[PET-OMAD-S (machine-learned potential)] InGa2P2Sb (#44): formation energy = -0.2 eV/atom
[DFT (LDA)] Ba3Bi2O8 (#166) (remark: doubtful: it includes the strain energy of another functional's geometry): formation energy = -2.0 eV/atom
[rVV10] TiSn3Te4S4 (P2/m): computed band gap = 0.0 eV
[HLE16] CdGa2SiO6 (R3) (remark: doubtful): hole mass (harmonic mean over directions) = 3.102 m_e
[DFT-PBEsol] V5Ir (#65): volume = 13 Å³/atom
[PET-MAD-S 1.6 (machine-learned potential)] TiCoSi (#189), +2.4% [11-20] uniaxial strain, lateral dimensions fixed: lowest optical phonon at the zone centre (negative if imaginary) = 68.01 cm⁻¹
[WC] AgCuGa2Te2S2 (#5) (remark: doubtful: it includes the strain energy of another functional's geometry): formation energy = -0.4 eV/atom
[DFT-HSE06] PbZn3Hg2S5Se (#8): formation energy = -0.6 eV/atom
[DFT-PBEsol] Au5Cd (#189) (remark: without LO-TO splitting): highest zone-center phonon frequency = 151 cm-1
[CHGNet 0.3.0 (machine-learned potential)] LaYRu2Co2B4 (#21), +1.5% [100] uniaxial strain, lateral dimensions fixed: energy relative to the unstrained cell = 1.534 meV/atom, uniaxial stress, positive in tension = 2.333 GPa
[DFT-r2SCAN] SrMgZn2Al2 (#164): volume = 21 Å³/atom
[DFT-r2SCAN] TaFeNiAl (#119): lattice constant a = 4.206 Å, lattice constant c = 5.950 Å, density = 10.17 g/cm³, mean distance to the nearest neighbour = 2.576 Å, mean distance from Al to its 8 nearest neighbours = 2.576 Å
[r2SCAN+rVV10] InGa4Sb5 (I-4): formation energy = -0.2 eV/atom
[DFT-r2SCAN] Al2Ga2PAsSb2 (Amm2): mean electron effective mass = 0.15 m_e
[DFT-PBEsol] Co2AgAl (#156), +2% [1-100] uniaxial strain: density of states within about 0.2 eV of the Fermi level = 0.782 states/eV per atom, mean Fermi velocity = 2.950 10⁵ m/s, spin polarisation near the Fermi level = -46.78 %, largest spin moment on one atom = 1.832 μB, energy relative to the unstrained cell = 2.110 meV/atom, uniaxial stress, positive in tension = 2.941 GPa
[OFR2] half-Heusler TiCoAs (F-43m): volume = 14 Å³/atom
[DFT-r2SCAN] AgCuCdSnS4 (#82): density = 4.834 g/cm³, mean distance to the nearest neighbour = 2.389 Å, lattice constant a = 5.576 Å, lattice constant c = 11.73 Å, mean distance from S to its 4 nearest neighbours = 2.460 Å
[PBEsol on HSE06 bands + SOC] Mg2CdZnO4 (#115): electron mobility at 300 K (mean over directions) = 152.7 cm²/(V s), electron mobility at 300 K (in the basal plane) = 150.6 cm²/(V s), electron mobility at 300 K (along c) = 157.0 cm²/(V s), electron mobility at 300 K (in the strained plane, on average) = 150.6 cm²/(V s), electron mobility at 300 K (normal to the strained plane) = 157.0 cm²/(V s)
[DFT-HSE06] AuCu2In (P4/mmm): computed band gap = 0.0 eV
[DFT-PBEsol] Mo3Rh2Co (#187): formation energy = 0.0 eV/atom
[vdW-DF2] Ga5N4Sb (#8) (remark: doubtful: it includes the strain energy of another functional's geometry): formation energy = 0.0 eV/atom
[DFT-PBEsol] Ta2NbWO6 (#146) (remark: without LO-TO splitting): highest zone-center phonon frequency = 607 cm-1
[DFT (LDA)] half-Heusler TiPtGe (F-43m), +3% biaxial strain in the (110) plane, other dimensions held: computed band gap = 0.7 eV
[N12] SrRhGe3 (I4mm): volume = 19 Å³/atom